Computed values

Pd2PtCu in P4/mmm, tetragonal (lattice parameters set to Pd2PtAu values) was studied in N12, where its lowest optical phonon frequency at Γ (imaginary shown as negative) equals 92.96 cm-1.
Ti2As in I4/mmm was studied in r2SCAN, where its lowest optical phonon frequency at Γ (imaginary shown as negative) equals 122.1 cm-1.
SnHfSi2O8 in Cmmm, orthorhombic was studied in r2SCAN, where its lowest optical phonon frequency at Γ (imaginary shown as negative) equals 91.43 cm-1, its average κ_L at 300 K equals 14.54 W m⁻¹ K⁻¹ and its κ_l,avg (300 K, no isotope scattering) equals 14.75 W m⁻¹ K⁻¹.
Within PBEsol, WNi6Sn in P4/mmm, tetragonal is found to have a lowest optical phonon frequency at Γ (imaginary shown as negative) of 108.5 cm-1.
FeCuAl in P4/nmm, tetragonal was studied in PBEsol, where its lowest optical phonon frequency at Γ (imaginary shown as negative) equals 134.6 cm-1.
TiIrCoAl in F-43m, cubic was studied in r2SCAN, where its lowest optical phonon frequency at Γ (imaginary shown as negative) equals 191.9 cm-1.
Within PBEsol, BaSrHf3Se8 in Cm, monoclinic (lattice parameters set to BaSrHf3S8 values) is found to have a lowest optical phonon frequency at Γ (imaginary shown as negative) of 42.27 cm-1.
Within PET-OMat-S (machine-learned potential), InAl3NSb3 in R3m, rhombohedral is found to have a lowest optical phonon frequency at Γ (imaginary shown as negative) of 62.83 cm-1.